Calculated properties

1. W<sub>2</sub>Rh<sub>9</sub>Cu (P4/mmm): r²SCAN reflectivity at 450 nm 69 %, reflectivity at 550 nm 72 %, reflectivity at 633 nm 68 %, reflectivity at 650 nm 68 %
2. cubic K2NaCo(NO2)6 (Fm-3): r²SCAN+U stiffness matrix element C<sub>11</sub> 56.1 GPa, stiffness matrix element C<sub>12</sub> 19.0 GPa, stiffness matrix element C<sub>44</sub> 18.1 GPa
3. Sc<sub>2</sub>OCl<sub>2</sub> (C2/m): r²SCAN+rVV10 enthalpy of formation -2.7 eV atom⁻¹
4. Sc<sub>4</sub>Rh<sub>2</sub>Zn (R-3m): r²SCAN scandium 3d occupation number per atom 1.9, centre of gravity of the occupied Sc 3d states with respect to the Fermi energy -1.91 eV, rhodium 4d occupation number per atom 8.5, centre of gravity of the occupied Rh 4d states with respect to the Fermi energy -2.83 eV, zinc 3d occupation number per atom 9.9, centre of gravity of the occupied Zn 3d states with respect to the Fermi energy -7.40 eV
5. ZnFeSnO<sub>4</sub> (P4<sub>1</sub>22): HSE06 magnitude of the largest Fe magnetic moment within atomic spheres 3.46 μ_B
6. Sn4SeS5 (C2/m): r²SCAN+rVV10 stiffness matrix element C<sub>11</sub> 91.4 GPa, stiffness matrix element C<sub>12</sub> 22.2 GPa, stiffness matrix element C<sub>13</sub> 13.5 GPa, stiffness matrix element C<sub>22</sub> 92.9 GPa, stiffness matrix element C<sub>23</sub> 35.1 GPa, stiffness matrix element C<sub>33</sub> 41.9 GPa
7. Mn2TaSe6 (C2/m): r²SCAN+rVV10 3d-projected local density of states at the Fermi level per eV per manganese atom 0.33, 5d-projected local density of states at the Fermi level per eV per tantalum atom 0.70, 4p-projected local density of states at the Fermi level per eV per selenium atom 0.28
8. SrLa<sub>4</sub>As<sub>5</sub> (Immm): r²SCAN+rVV10 electronic DOS at the Fermi energy 0.62 per eV per atom
9. K2Ca2AsP (P4mm): r²SCAN+rVV10 energy separation between the two highest valence bands 0.01 eV
10. Sc<sub>3</sub>Ni<sub>2</sub>CuAl<sub>3</sub> (P-62m): r²SCAN Ni quadrupolar coupling magnitude 28.7 MHz, maximum nickel nuclear quadrupole resonance (NQR) frequency 14.3 MHz, V<sub>zz</sub> at the Cu nucleus 4.02 ×10²¹ V/m², asymmetry parameter η of the Cu EFG tensor 0.00, Cu quadrupolar coupling magnitude 21.4 MHz, maximum copper nuclear quadrupole resonance (NQR) frequency 10.7 MHz
11. Ba<sub>3</sub>Pt<sub>2</sub>Ga<sub>9</sub> (Immm): r²SCAN reflectivity at 450 nm 54 %, reflectivity at 550 nm 55 %, reflectivity at 633 nm 58 %, reflectivity at 650 nm 58 %
12. RbNdMo2O8 (Pbcn): r²SCAN hole eff. mass (c direction) 2.1 m_e, m<sub>h</sub>* (∥ a) 4.8 m_e